Simulation summary

an O vacancy with added Cl near the interface of amorphous SiO2 on amorphous InGaZnO4 (0.3 Å into the amorphous SiO2 from interface 1) was studied in DFT (r2SCAN) (remark: one site in one model; shallow levels aren't counted), where its lowest-formation-energy charge state across the whole amorphous InGaZnO4 band gap equals 1 e.